Calculated properties

scalar-relativistic Hartree-Fock gives a neutral Si atom interacting with a neutral Pt atom in vacuum (ΔE = E_pair − ΣE_atom, lowest electronic state identified) (remark: not checked against measurements; lacks spin-orbit coupling, which matters here) an interaction energy ΔE_int at 0.9 Å of 197.8 eV, an interaction energy ΔE_int at 1 Å of 123.2 eV, an interaction energy ΔE_int at 1.1 Å of 76.31 eV, an interaction energy ΔE_int at 1.2 Å of 47.11 eV, an interaction energy ΔE_int at 1.3 Å of 28.76 eV and an interaction energy ΔE_int at 1.4 Å of 16.82 eV.

scalar-relativistic CCSD(T) gives a neutral Kr atom interacting with a neutral Pt atom in vacuum (ΔE = E_pair − ΣE_atom, lowest electronic state identified) (remark: not checked against measurements; lacks spin-orbit coupling, which matters here) an interaction energy ΔE_int at 1.8 Å of 4.871 eV, an interaction energy ΔE_int at 2 Å of 1.243 eV, an interaction energy ΔE_int at 2.2 Å of 0.040 eV, an interaction energy ΔE_int at 2.4 Å of -0.214 eV and an interaction energy ΔE_int at 2.6 Å of -0.148 eV.

scalar-relativistic MP2 predicts that a neutral Si atom interacting with a neutral Ga atom in vacuum (ΔE = E_pair − ΣE_atom, lowest electronic state identified) (remark: not checked against measurements) has an interaction energy ΔE_int at 1.2 Å of 28.01 eV, an interaction energy ΔE_int at 1.3 Å of 18.50 eV, an interaction energy ΔE_int at 1.4 Å of 11.77 eV, an interaction energy ΔE_int at 1.5 Å of 7.121 eV, an interaction energy ΔE_int at 1.6 Å of 3.909 eV and an interaction energy ΔE_int at 1.8 Å of 0.294 eV.

scalar-relativistic CCSD(T) gives a neutral Zr atom interacting with a neutral Xe atom in vacuum (ΔE = E_pair − ΣE_atom, lowest electronic state identified) (remark: not checked against measurements) an interaction energy ΔE_int at 1.4 Å of 66.42 eV, an interaction energy ΔE_int at 1.5 Å of 46.42 eV, an interaction energy ΔE_int at 1.6 Å of 32.65 eV, an interaction energy ΔE_int at 1.8 Å of 16.36 eV, an interaction energy ΔE_int at 2 Å of 8.055 eV and an interaction energy ΔE_int at 2.2 Å of 3.966 eV.

scalar-relativistic Hartree-Fock gives a neutral Ga atom interacting with a neutral W atom in vacuum (ΔE = E_pair − ΣE_atom, lowest electronic state identified) (remark: not checked against measurements; lacks spin-orbit coupling, which matters here) an interaction energy ΔE_int at 1.6 Å of 15.08 eV, an interaction energy ΔE_int at 1.8 Å of 6.762 eV, an interaction energy ΔE_int at 2 Å of 2.848 eV, an interaction energy ΔE_int at 2.2 Å of 0.956 eV and an interaction energy ΔE_int at 2.4 Å of 0.096 eV.

scalar-relativistic ωB97M-V predicts that a neutral Co atom interacting with a neutral Pt atom in vacuum (ΔE = E_pair − ΣE_atom, lowest electronic state identified) (remark: not checked against measurements; lacks spin-orbit coupling, which matters here) has an interaction energy ΔE_int at 1 Å of 148.7 eV, an interaction energy ΔE_int at 1.1 Å of 90.78 eV, an interaction energy ΔE_int at 1.2 Å of 55.76 eV, an interaction energy ΔE_int at 1.3 Å of 34.09 eV, an interaction energy ΔE_int at 1.4 Å of 20.56 eV and an interaction energy ΔE_int at 1.5 Å of 12.00 eV.

scalar-relativistic ωB97M-V gives a neutral Na atom interacting with a neutral Fe atom in vacuum (ΔE = E_pair − ΣE_atom, lowest electronic state identified) (remark: not checked against measurements) an interaction energy ΔE_int at 1 Å of 52.22 eV, an interaction energy ΔE_int at 1.1 Å of 33.01 eV, an interaction energy ΔE_int at 1.2 Å of 21.15 eV, an interaction energy ΔE_int at 1.3 Å of 14.02 eV, an interaction energy ΔE_int at 1.4 Å of 9.348 eV and an interaction energy ΔE_int at 1.5 Å of 6.208 eV.

scalar-relativistic Hartree-Fock gives an isolated pair of neutral Na and Hf atoms (lowest electronic state found, relative to the separate atoms) (remark: not checked against measurements; lacks spin-orbit coupling, which matters here) an interaction energy ΔE_int at 1.5 Å of 14.84 eV, an interaction energy ΔE_int at 1.6 Å of 10.59 eV, an interaction energy ΔE_int at 1.8 Å of 5.755 eV, an interaction energy ΔE_int at 2 Å of 3.373 eV, an interaction energy ΔE_int at 2.2 Å of 2.068 eV and an interaction energy ΔE_int at 2.4 Å of 1.316 eV.

scalar-relativistic ωB97M-V gives an isolated pair of neutral O and Ar atoms (lowest electronic state found, relative to the separate atoms) (remark: not checked against measurements) an interaction energy ΔE_int at 0.35 Å of 958.2 eV, an interaction energy ΔE_int at 0.4 Å of 694.0 eV, an interaction energy ΔE_int at 0.45 Å of 521.2 eV, an interaction energy ΔE_int at 0.5 Å of 400.7 eV, an interaction energy ΔE_int at 0.6 Å of 234.7 eV and an interaction energy ΔE_int at 0.7 Å of 132.0 eV.

scalar-relativistic LDA gives a neutral Ge atom interacting with a neutral Sr atom in vacuum (ΔE = E_pair − ΣE_atom, lowest electronic state identified) (remark: not checked against measurements) an interaction energy ΔE_int at 0.7 Å of 597.4 eV, an interaction energy ΔE_int at 0.8 Å of 354.7 eV, an interaction energy ΔE_int at 0.9 Å of 223.1 eV, an interaction energy ΔE_int at 1 Å of 145.5 eV, an interaction energy ΔE_int at 1.1 Å of 96.45 eV and an interaction energy ΔE_int at 1.2 Å of 64.17 eV.

scalar-relativistic CCSD(T) gives a neutral F atom interacting with a neutral Ni atom in vacuum (ΔE = E_pair − ΣE_atom, lowest electronic state identified) (remark: not checked against measurements) an interaction energy ΔE_int at 0.4 Å of 967.0 eV, an interaction energy ΔE_int at 0.45 Å of 670.3 eV, an interaction energy ΔE_int at 0.5 Å of 474.7 eV, an interaction energy ΔE_int at 0.6 Å of 254.0 eV, an interaction energy ΔE_int at 0.7 Å of 145.3 eV and an interaction energy ΔE_int at 0.8 Å of 86.38 eV.

scalar-relativistic PBE0 gives a neutral K atom interacting with a neutral In atom in vacuum (ΔE = E_pair − ΣE_atom, lowest electronic state identified) (remark: not checked against measurements) an interaction energy ΔE_int at 1.2 Å of 69.33 eV, an interaction energy ΔE_int at 1.3 Å of 48.23 eV, an interaction energy ΔE_int at 1.4 Å of 33.69 eV, an interaction energy ΔE_int at 1.5 Å of 23.66 eV, an interaction energy ΔE_int at 1.6 Å of 16.73 eV and an interaction energy ΔE_int at 1.8 Å of 8.547 eV.

scalar-relativistic Hartree-Fock gives an isolated pair of neutral Cl and Ir atoms (lowest electronic state found, relative to the separate atoms) (remark: not checked against measurements; lacks spin-orbit coupling, which matters here) an interaction energy ΔE_int at 1.6 Å of 6.915 eV, an interaction energy ΔE_int at 1.8 Å of 1.312 eV and an interaction energy ΔE_int at 2 Å of -0.991 eV.

scalar-relativistic MP2 predicts that a neutral Mg atom interacting with a neutral Si atom in vacuum (ΔE = E_pair − ΣE_atom, lowest electronic state identified) (remark: not checked against measurements) has an interaction energy ΔE_int at 1.4 Å of 12.95 eV, an interaction energy ΔE_int at 1.5 Å of 9.519 eV, an interaction energy ΔE_int at 1.6 Å of 6.664 eV, an interaction energy ΔE_int at 1.8 Å of 2.736 eV, an interaction energy ΔE_int at 2 Å of 0.629 eV and an interaction energy ΔE_int at 2.2 Å of -0.375 eV.

scalar-relativistic LDA gives a neutral Ti atom interacting with a neutral I atom in vacuum (ΔE = E_pair − ΣE_atom, lowest electronic state identified) (remark: not checked against measurements) an interaction energy ΔE_int at 2 Å of -1.234 eV, an interaction energy ΔE_int at 2.2 Å of -3.237 eV and an interaction energy ΔE_int at 2.4 Å of -4.042 eV.

scalar-relativistic ωB97M-V predicts that a neutral Sc atom interacting with a neutral Tc atom in vacuum (ΔE = E_pair − ΣE_atom, lowest electronic state identified) (remark: not checked against measurements) has an interaction energy ΔE_int at 0.25 Å of 9420.2 eV, an interaction energy ΔE_int at 0.3 Å of 6271.8 eV, an interaction energy ΔE_int at 0.35 Å of 4246.0 eV, an interaction energy ΔE_int at 0.4 Å of 2945.2 eV, an interaction energy ΔE_int at 0.45 Å of 2115.2 eV and an interaction energy ΔE_int at 0.5 Å of 1556.9 eV.

scalar-relativistic CCSD(T) predicts that a neutral In atom interacting with a neutral W atom in vacuum (ΔE = E_pair − ΣE_atom, lowest electronic state identified) (remark: not checked against measurements; lacks spin-orbit coupling, which matters here) has an interaction energy ΔE_int at 1.1 Å of 176.1 eV, an interaction energy ΔE_int at 1.2 Å of 116.1 eV, an interaction energy ΔE_int at 1.3 Å of 77.29 eV, an interaction energy ΔE_int at 1.4 Å of 51.26 eV, an interaction energy ΔE_int at 1.5 Å of 33.95 eV and an interaction energy ΔE_int at 1.6 Å of 22.42 eV.

scalar-relativistic ωB97M-V gives a neutral Cr atom interacting with a neutral Zn atom in vacuum (ΔE = E_pair − ΣE_atom, lowest electronic state identified) (remark: not checked against measurements) an interaction energy ΔE_int at 2 Å of 1.372 eV, an interaction energy ΔE_int at 2.2 Å of 0.390 eV and an interaction energy ΔE_int at 2.4 Å of -0.031 eV.

scalar-relativistic CCSD(T) predicts that an isolated pair of neutral P and Mo atoms (lowest electronic state found, relative to the separate atoms) (remark: not checked against measurements) has an interaction energy ΔE_int at 2 Å of -2.741 eV.

scalar-relativistic LDA predicts that a neutral N atom interacting with a neutral P atom in vacuum (ΔE = E_pair − ΣE_atom, lowest electronic state identified) (remark: not checked against measurements) has an interaction energy ΔE_int at 0.1 Å of 7969.1 eV, an interaction energy ΔE_int at 0.125 Å of 5598.6 eV, an interaction energy ΔE_int at 0.15 Å of 4142.4 eV, an interaction energy ΔE_int at 0.2 Å of 2506.6 eV, an interaction energy ΔE_int at 0.25 Å of 1623.8 eV and an interaction energy ΔE_int at 0.3 Å of 1086.8 eV.

scalar-relativistic Hartree-Fock gives a neutral Cs atom interacting with a neutral Ta atom in vacuum (ΔE = E_pair − ΣE_atom, lowest electronic state identified) (remark: not checked against measurements) an interaction energy ΔE_int at 0.9 Å of 503.5 eV, an interaction energy ΔE_int at 1 Å of 327.5 eV and an interaction energy ΔE_int at 1.1 Å of 217.3 eV.

scalar-relativistic ωB97M-V gives a neutral Cd atom interacting with a neutral Ba atom in vacuum (ΔE = E_pair − ΣE_atom, lowest electronic state identified) (remark: not checked against measurements) an interaction energy ΔE_int at 2.4 Å of 2.963 eV, an interaction energy ΔE_int at 2.6 Å of 1.842 eV, an interaction energy ΔE_int at 2.8 Å of 1.199 eV, an interaction energy ΔE_int at 3 Å of 0.713 eV, an interaction energy ΔE_int at 3.25 Å of 0.302 eV and an interaction energy ΔE_int at 3.5 Å of 0.087 eV.

scalar-relativistic Hartree-Fock gives a neutral F atom interacting with a neutral Cl atom in vacuum (ΔE = E_pair − ΣE_atom, lowest electronic state identified) (remark: not checked against measurements) an interaction energy ΔE_int at 0.8 Å of 75.04 eV, an interaction energy ΔE_int at 0.9 Å of 41.27 eV, an interaction energy ΔE_int at 1 Å of 22.32 eV, an interaction energy ΔE_int at 1.1 Å of 11.59 eV, an interaction energy ΔE_int at 1.2 Å of 5.530 eV and an interaction energy ΔE_int at 1.3 Å of 2.198 eV.

scalar-relativistic PBE0 gives a neutral P atom interacting with a neutral Ba atom in vacuum (ΔE = E_pair − ΣE_atom, lowest electronic state identified) (remark: not checked against measurements) an interaction energy ΔE_int at 2 Å of 0.664 eV, an interaction energy ΔE_int at 2.2 Å of -1.286 eV and an interaction energy ΔE_int at 2.4 Å of -2.015 eV.

scalar-relativistic ωB97M-V gives a neutral Co atom interacting with a neutral Y atom in vacuum (ΔE = E_pair − ΣE_atom, lowest electronic state identified) (remark: not checked against measurements) an interaction energy ΔE_int at 1.2 Å of 34.04 eV, an interaction energy ΔE_int at 1.3 Å of 19.22 eV, an interaction energy ΔE_int at 1.4 Å of 10.26 eV, an interaction energy ΔE_int at 1.5 Å of 5.002 eV, an interaction energy ΔE_int at 1.6 Å of 2.051 eV and an interaction energy ΔE_int at 1.8 Å of -0.208 eV.

scalar-relativistic r2SCAN predicts that a neutral Hf atom interacting with a neutral Pt atom in vacuum (ΔE = E_pair − ΣE_atom, lowest electronic state identified) (remark: not checked against measurements; lacks spin-orbit coupling, which matters here) has an interaction energy ΔE_int at 1.1 Å of 169.8 eV, an interaction energy ΔE_int at 1.2 Å of 103.0 eV, an interaction energy ΔE_int at 1.3 Å of 61.95 eV, an interaction energy ΔE_int at 1.4 Å of 36.33 eV, an interaction energy ΔE_int at 1.5 Å of 20.01 eV and an interaction energy ΔE_int at 1.6 Å of 9.686 eV.

scalar-relativistic CCSD(T) gives a neutral C atom interacting with a neutral Sr atom in vacuum (ΔE = E_pair − ΣE_atom, lowest electronic state identified) (remark: not checked against measurements) an interaction energy ΔE_int at 0.9 Å of 69.25 eV, an interaction energy ΔE_int at 1 Å of 41.93 eV, an interaction energy ΔE_int at 1.1 Å of 25.58 eV, an interaction energy ΔE_int at 1.2 Å of 15.84 eV, an interaction energy ΔE_int at 1.3 Å of 9.958 eV and an interaction energy ΔE_int at 1.4 Å of 6.273 eV.

scalar-relativistic r2SCAN gives a neutral Mo atom interacting with a neutral Ir atom in vacuum (ΔE = E_pair − ΣE_atom, lowest electronic state identified) (remark: not checked against measurements; lacks spin-orbit coupling, which matters here) an interaction energy ΔE_int at 1.8 Å of -1.305 eV and an interaction energy ΔE_int at 2 Å of -3.312 eV.

scalar-relativistic CCSD(T) predicts that an isolated pair of neutral Co and Ag atoms (lowest electronic state found, relative to the separate atoms) (remark: not checked against measurements) has an interaction energy ΔE_int at 0.7 Å of 577.1 eV, an interaction energy ΔE_int at 0.8 Å of 338.9 eV, an interaction energy ΔE_int at 0.9 Å of 209.2 eV, an interaction energy ΔE_int at 1 Å of 133.2 eV, an interaction energy ΔE_int at 1.2 Å of 54.87 eV and an interaction energy ΔE_int at 1.4 Å of 22.65 eV.

scalar-relativistic ωB97M-V gives an isolated pair of neutral Y and Tc atoms (lowest electronic state found, relative to the separate atoms) (remark: not checked against measurements) an interaction energy ΔE_int at 0.3 Å of 10147.0 eV, an interaction energy ΔE_int at 0.35 Å of 6853.1 eV, an interaction energy ΔE_int at 0.4 Å of 4880.3 eV, an interaction energy ΔE_int at 0.45 Å of 3440.5 eV, an interaction energy ΔE_int at 0.5 Å of 2462.6 eV and an interaction energy ΔE_int at 0.6 Å of 1370.6 eV.

scalar-relativistic r2SCAN predicts that a neutral B atom interacting with a neutral Si atom in vacuum (ΔE = E_pair − ΣE_atom, lowest electronic state identified) (remark: not checked against measurements) has an interaction energy ΔE_int at 0.07 Å of 9134.2 eV, an interaction energy ΔE_int at 0.1 Å of 5436.3 eV, an interaction energy ΔE_int at 0.125 Å of 3821.7 eV, an interaction energy ΔE_int at 0.15 Å of 2823.3 eV, an interaction energy ΔE_int at 0.2 Å of 1717.0 eV and an interaction energy ΔE_int at 0.25 Å of 1145.8 eV.

scalar-relativistic MP2 gives an isolated pair of neutral Ru and Rh atoms (lowest electronic state found, relative to the separate atoms) (remark: not checked against measurements) an interaction energy ΔE_int at 0.9 Å of 316.2 eV, an interaction energy ΔE_int at 1 Å of 187.0 eV, an interaction energy ΔE_int at 1.1 Å of 110.7 eV, an interaction energy ΔE_int at 1.2 Å of 64.62 eV and an interaction energy ΔE_int at 1.3 Å of 36.32 eV.